a pair of neutral Li and Re atoms in vacuum (lowest-energy electronic solution found, vs. two non-interacting atoms) was studied in scalar-relativistic MP2 (remark: not checked against measurements), where its interaction energy (0.4 Å apart) equals 701.8 eV, its interaction energy (0.45 Å apart) equals 502.6 eV, its interaction energy (0.5 Å apart) equals 366.6 eV and its interaction energy (0.6 Å apart) equals 205.6 eV.
an isolated pair of neutral Rb and Pd atoms (lowest electronic state found, relative to the separate atoms) was studied in scalar-relativistic MP2 (remark: not checked against measurements), where its interaction energy (1.6 Å apart) equals 10.82 eV, its interaction energy (1.8 Å apart) equals 3.203 eV, its interaction energy (2 Å apart) equals 0.325 eV, its interaction energy (2.2 Å apart) equals -0.627 eV and its interaction energy (2.4 Å apart) equals -0.937 eV.
a pair of neutral Be and Zn atoms in vacuum (lowest-energy electronic solution found, vs. two non-interacting atoms) was studied in scalar-relativistic r2SCAN (remark: not checked against measurements), where its interaction energy (0.1 Å apart) equals 8511.4 eV, its interaction energy (0.125 Å apart) equals 5928.8 eV, its interaction energy (0.15 Å apart) equals 4312.1 eV, its interaction energy (0.2 Å apart) equals 2459.4 eV, its interaction energy (0.25 Å apart) equals 1509.4 eV and its interaction energy (0.3 Å apart) equals 986.9 eV.
Within scalar-relativistic CCSD(T), a pair of neutral B and In atoms in vacuum (lowest-energy electronic solution found, vs. two non-interacting atoms) (remark: not checked against measurements) is found to have an interaction energy (0.125 Å apart) of 11137.9 eV, an interaction energy (0.15 Å apart) of 8113.4 eV, an interaction energy (0.2 Å apart) of 4798.4 eV, an interaction energy (0.25 Å apart) of 3027.6 eV, an interaction energy (0.3 Å apart) of 1989.0 eV and an interaction energy (0.35 Å apart) of 1361.8 eV.
Within scalar-relativistic PBE0, a pair of neutral Ar and Te atoms in vacuum (lowest-energy electronic solution found, vs. two non-interacting atoms) (remark: not checked against measurements) is found to have an interaction energy (2 Å apart) of 3.741 eV, an interaction energy (2.2 Å apart) of 2.053 eV, an interaction energy (2.4 Å apart) of 1.397 eV, an interaction energy (2.6 Å apart) of 0.892 eV, an interaction energy (2.8 Å apart) of 0.461 eV and an interaction energy (3 Å apart) of 0.231 eV.
Within scalar-relativistic MP2, an isolated pair of neutral Na and Os atoms (lowest electronic state found, relative to the separate atoms) (remark: not checked against measurements; lacks spin-orbit coupling, which matters here) is found to have an interaction energy (1.5 Å apart) of 11.46 eV, an interaction energy (1.6 Å apart) of 7.915 eV, an interaction energy (1.8 Å apart) of 3.350 eV, an interaction energy (2 Å apart) of 1.015 eV, an interaction energy (2.2 Å apart) of -0.148 eV and an interaction energy (2.4 Å apart) of -0.679 eV.
Within scalar-relativistic MP2, an isolated pair of neutral P and Sb atoms (lowest electronic state found, relative to the separate atoms) (remark: not checked against measurements) is found to have an interaction energy (1.3 Å apart) of 36.58 eV, an interaction energy (1.4 Å apart) of 23.27 eV, an interaction energy (1.5 Å apart) of 13.86 eV, an interaction energy (1.6 Å apart) of 7.312 eV, an interaction energy (1.8 Å apart) of -0.008 eV and an interaction energy (2 Å apart) of -2.844 eV.
Within scalar-relativistic LDA, an isolated pair of neutral Ge and La atoms (lowest electronic state found, relative to the separate atoms) (remark: not checked against measurements) is found to have an interaction energy (2.2 Å apart) of -2.906 eV and an interaction energy (2.4 Å apart) of -3.581 eV.
a pair of neutral F and Os atoms in vacuum (lowest-energy electronic solution found, vs. two non-interacting atoms) was studied in scalar-relativistic r2SCAN (remark: not checked against measurements; lacks spin-orbit coupling, which matters here), where its interaction energy (1.4 Å apart) equals 1.895 eV, its interaction energy (1.5 Å apart) equals -1.613 eV and its interaction energy (1.6 Å apart) equals -3.456 eV.
Within scalar-relativistic PBE0, a pair of neutral Ge and Se atoms in vacuum (lowest-energy electronic solution found, vs. two non-interacting atoms) (remark: not checked against measurements) is found to have an interaction energy (2 Å apart) of -4.804 eV.
a pair of neutral Zr and Sb atoms in vacuum (lowest-energy electronic solution found, vs. two non-interacting atoms) was studied in scalar-relativistic LDA (remark: not checked against measurements), where its interaction energy (0.35 Å apart) equals 8096.5 eV, its interaction energy (0.4 Å apart) equals 5555.0 eV, its interaction energy (0.45 Å apart) equals 3958.4 eV, its interaction energy (0.5 Å apart) equals 2928.3 eV, its interaction energy (0.6 Å apart) equals 1692.6 eV and its interaction energy (0.7 Å apart) equals 998.5 eV.
Within scalar-relativistic CCSD(T), a pair of neutral Na and Pt atoms in vacuum (lowest-energy electronic solution found, vs. two non-interacting atoms) (remark: not checked against measurements; lacks spin-orbit coupling, which matters here) is found to have an interaction energy (1.5 Å apart) of 9.422 eV, an interaction energy (1.6 Å apart) of 5.577 eV, an interaction energy (1.8 Å apart) of 1.443 eV, an interaction energy (2 Å apart) of -0.672 eV and an interaction energy (2.2 Å apart) of -1.857 eV.